With HSE06 on r2SCAN geometries, we obtain for an O atom (bonded to 1 In, 1 Ga and 2 Zn; 3.37 Å from the defect) at an O vacancy holding one H (charge +1; as H on metal; the missing O was bonded to 3 In and 1 Ga; nearest metals In at 2.1 Å, In at 2.2 Å, Ga at 2.3 Å, In at 2.3 Å and Ga at 3.3 Å) in InGaZnO4 (amorphous) (remark: such values missed their lab check; a learned potential made the glass) an oxygen-17 quadrupolar coupling C_Q of -3.13 MHz.